Calculated properties

KNaZnO2(001) surface (C2/c, No. 15), 4.4 Å slab | PET-OMat-S (machine-learned potential) | surface energy 0.37 J/m²
MgAgSn (F-43m, No. 216), neutral antisite tin on the silver sublattice, supercell of 24 atoms | DFT (PBEsol) | N(E) within ~0.4 eV of EF 0.309 states/eV per atom
Ag9Al2Sn (P4/mmm, No. 123), neutral missing silver atom (site 3 of 4), pure-element reservoirs, 24-atom supercell | PBEsol+D3(BJ) (remark: doubtful: it includes the strain energy of another functional's geometry) | formation energy E_f 1.51 eV
Zr2ZnAl(100) surface (I4/mmm, No. 139), 10.7 Å slab | HISS | computed band-gap energy 0.00 eV
Co2TlSe2(101) surface (I4/mmm, No. 139), 3.6 Å slab | hybrid DFT (HSE06) (remark: doubtful) | net magnetic moment μ 0.95 μB/atom
Hf2TaPt9 (P4/mmm, No. 123), neutral missing hafnium atom, supercell of 24 atoms | r²SCAN+SOC | N(E) within ~0.4 eV of EF 0.390 states/eV per atom
CaNi4Si2 (P42/mnm, No. 136) | hybrid DFT (HSE06) | N(E) within ~0.4 eV of EF 0.375 states/eV per atom
MnCo3PtNi3 (Pmm2, No. 25) | vdW-DF2 | N(E) within ~0.4 eV of EF 1.436 states/eV per atom | degree of spin polarisation around EF -14.69 % | largest single-site spin moment (m_max) 2.607 μ_B
cesium diiodobromide (CsI2Br) (Pnma, No. 62), (001)-oriented surface, 4.8 Å slab | TASK | computed direct band gap 2.819 eV
Hf2Se3Te (P2/m, No. 10), neutral lithium at an interstitial site, supercell of 24 atoms | DFT (LDA) | computed HOMO-LUMO gap 0.000 eV
Cs2HgF4(001) surface (I4/mmm, No. 139), 7.1 Å slab | DFT (PBEsol) | ionization potential (IP) 4.88 eV
IrCo2Cu2Al5 (C2/m), Si substituting for Al (next to 3 Al, 3 Co, 3 Cu and 2 Ir), 1 in 15 | r²SCAN+SOC | substitution energy E_sub -0.03 eV